At the DFT (r2SCAN) level, monoclinic CdAg₂SiSe₂S₂ (space group C2) shows a shear modulus of 15.8 GPa, a Young's modulus of 43.4 GPa, a Poisson ratio of 0.37, a density of 5.03 g/cm³, a hydrostatic bulk modulus of 56.1 GPa and a universal anisotropy index of 0.51. According to r2SCAN+rVV10, C8H13N2O5P (space group Pc) has a shear modulus of 7.3 GPa, a Young's modulus of 19.0 GPa, a Poisson ratio of 0.31, a density of 1.62 g/cm³, a hydrostatic bulk modulus of 16.1 GPa and a universal anisotropy index of 2.2.